Computed values

* BaSrTi2O6 (P4/mmm), face: (1 1 0): a search for surface states (r2SCAN) (remark: the crystal distorts in a learned potential) theoretical total in-gap energy width of surface states 0.00 eV, theoretical intrusion of filled surface bands into the bulk gap 0.00 eV, theoretical extension of empty surface states into the gap from the conduction band edge 0.00 eV
* ZrIrAl (P-62m, No. 189): r2SCAN average volume per atom 17.3 Å³ per atom
* BaLaCuTe3 (Pnma, No. 62), spin-unpolarized: r2SCAN formation energy -1.53 eV per atom
* KCuO2 (Cmcm), (110) surface: r2SCAN semilocal electron affinity χ = E_vac − EC 2.63 eV, VBM depth below vacuum (semi-local functional) 3.90 eV
* MgAl2H8 (P-3m1, No. 164): the RPA on parting layers (on PBEsol's orbitals, with r2SCAN+rVV10's spacing and relaxation) RPA exfoliation energy 16.0 meV/Å²
* Ta4GaSi(221) (P4/mcc, No. 124): r2SCAN E_vac − EF 4.20 eV
* Mg7PdV8O16 (P-1, No. 2): HSE06 net magnetization 0.00 μB per atom
* La5Au2 (C2/c, No. 15): r2SCAN bulk modulus B0 37 GPa